Calculated properties

## Tb₂Ni₂In [Cmmm]
r2SCAN results
heat of formation: -0.56 eV per atom

## CsNa₂CuCl₄ [Cmcm]
r2SCAN with spin–orbit coupling results
bandgap (r2SCAN, SOC included): 2.93 eV

## MgPd₂Au₈ [Immm]
r2SCAN results
CIELAB lightness: 79
colour parameter a*: 1
CIE b*: 4
CIE 1976 a,b chroma: 4

## Li₂Ti₂RhIrGa₂ [P4̄m2]
r2SCAN results
Ti-3d N(E_F) per eV per Ti atom: 1.28
Rh-4d N(E_F) per eV per Rh atom: 0.41
Ir-5d N(E_F) per eV per Ir atom: 0.44
Ga-4s N(E_F) per eV per Ga atom: 0.015
Ga-4p N(E_F) per eV per Ga atom: 0.70

## TaP₃ [Imm2]
r2SCAN results
V_zz(Ta): 9.52 ×10²¹ V/m²
asymmetry parameter of the electric field gradient at Ta: 0.18
absolute value of eQV_zz/h at the tantalum nucleus: 730 MHz
highest nuclear quadrupole resonance frequency of tantalum: 156 MHz

## KFeBP₂O₈(OH) [P2₁/c]
r2SCAN+U shifted to the HSE06 gap results
photon energy at which the direct absorption coefficient reaches 1 μm⁻¹: 4.23 eV
calculated optical absorption onset relative to E_g: 0.04 eV
photon energy at which the direct absorption coefficient reaches 10 μm⁻¹: 4.46 eV
direct contribution to the absorption coefficient at 589 nm: 0.00 per μm
ideal solar conversion efficiency of a 0.5 micron thick PV cell without phonon-assisted absorption: 0.0 %

## C₈H₄Br₆ [C2/c]
r2SCAN with spin–orbit coupling results
spin-splitting energy ΔE (VB): 0.00 meV
valence-band spin-splitting strength α_v: 0.00 eV Å
spin-orbit-induced spin splitting in the conduction band: 0.00 meV
SOC-induced spin-splitting parameter α (conduction band): 0.00 eV Å

## Ta₅Nb₆Au [Immm]
r2SCAN results
interband ε_2 at 0.5 eV: 122
interband ε_2 at 0.75 eV: 81
interband ε_2 at 1 eV: 54
interband ε_2 at 1.25 eV: 38
interband ε_2 at 1.5 eV: 30
interband ε_2 at 2 eV: 24

## In7Te [Fm-3m]
r2SCAN results
heat of formation: -0.02 eV per atom

## Ta₃CoRu₂ [Cmmm]
r2SCAN results
mean Bader basin volume V_Bader of Ta: 13.9 Å3
mean Bader basin volume V_Bader of Co: 13.5 Å3
mean Bader basin volume V_Bader of Ru: 18.2 Å3

## La₂CuZn₅ [Cmcm]
r2SCAN results
unscreened Drude plasma frequency ħω_p: 3.22 eV
smallest eigenvalue of the unscreened plasma frequency tensor: 2.49 eV
lowest plasmon energy: 12.40 eV
quasi-static Q_LSPR (−ε_1/ε_2) at 633 nm: 0.44
absorptance averaged over the solar spectrum in the opaque limit: 34 %
T_vis of a 10 nm film: 27 %

## LiAuC₂ [P6̄m2]
r2SCAN shifted to the HSE06 gap results
refractive index for 589 nm light polarised normal to the c axis: 2.22
c-axis refractive index at 589 nm: 3.00